crystal	system	theory	remark	energy of the reaction's starting state measured from an isolated uncharged dangling bond, H2 in vacuum and a hole at the Si0.5Ge0.5 valence-band top [eV]	ETS relative to isolated DB⁰ + H2(g) + h⁺ at the Si0.5Ge0.5 VBM [eV]	FS energy vs. bare neutral DB, H2(g) and a hole at the Si0.5Ge0.5 VB edge [eV]
Si₂Ge-back-bonded Ge dangling bond near the interface of SiO2 with strain-free Si0.5Ge0.5(001)	0.5 Å into the Si0.5Ge0.5 from interface 2, total charge +1, reaction: Ge-H + H on an anion → bare Ge + H2	HSE06	one path at one site in one model; this method missed its lab check	0.11	0.75	0.43